In₂Ga₂TeSe₃, free-standing 2D crystal / DFT (LDA) (remark: doubtful: it includes the strain energy of another functional's geometry) / mixing enthalpy ΔH_mix with respect to InGaSe₂ and InGaTe₂ in the same 2D structure -2.051 meV atom⁻¹
InGaTeSe, free-standing 2D crystal / DFT (LDA) (remark: doubtful: it includes the strain energy of another functional's geometry) / mixing enthalpy ΔH_mix with respect to InGaSe₂ and InGaTe₂ in the same 2D structure 9.736 meV atom⁻¹